DFT results

transition-state theory on rev-vdW-DF2//r2SCAN+rVV10 predicts that the reaction SiMe3(NMe2) → C5H14NSi* + H* (by C-H scission, on the surface's metal atoms; SiMe3(NMe2) = (dimethylamino)trimethylsilane) on Mo(110) surface covered by half a monolayer of oxygen on triply coordinated sites in a (2×1) pattern (1.12 nm² supercell, gas pressure 10 Pa) (remark: this method missed its lab check on sticking probabilities; assumes that the H is carried off) has a base-10 logarithm of the per-site net rate in s⁻¹ at 150 °C, assuming no competing reactions of 4.2, a base-10 logarithm of the per-site net rate in s⁻¹ at 250 °C, assuming no competing reactions of 3.6, a base-10 logarithm of the per-site net rate in s⁻¹ at 350 °C, assuming no competing reactions of 3.0 and a base-10 logarithm of the per-site net rate in s⁻¹ at 450 °C, assuming no competing reactions of 2.6.
HSE06 on r2SCAN geometries predicts that a Ga atom (bonded to 4 O; 3.52 Å from the defect) at an O vacancy holding two H (charge +2; as one H on metal and a hydroxyl; the missing O was bonded to 1 In and 2 Ga; nearest metals Ga at 1.7 Å, In at 2.2 Å, Ga at 2.5 Å, Zn at 3.0 Å and Ga at 3.5 Å) in underdense amorphous InGaZnO₄ of density 5.53 g/cm³ (remark: such values missed their lab check; a learned potential made the glass) has a NQCC C_Q for Ga-71 of 13.3 MHz.
PBEsol gives randomly placed interstitial O atoms in Al3Ti (I4/mmm) (D022 structure, 3.1 per 100 lattice sites) a typical nearest-neighbour O–O separation of 4.41 Å, a typical separation of O from its nearest Ti neighbour of 2.09 Å, a typical separation of O from its nearest Al neighbour of 1.84 Å, a typical nearest-neighbour Ti–Ti separation of 3.79 Å, a typical separation of Ti from its nearest Al neighbour of 2.68 Å and a typical nearest-neighbour Al–Al separation of 2.70 Å.
ωB97M-V//ωB97X-D3(BJ) gives the gas-phase dissociative electron attachment e⁻ + ZrCpF → ZrF + Cp⁻ (remark: not checked against measurements; a ground state's spin is unsure) a minimum energy thermochemically required for the reaction at 0 K of 2.77 eV.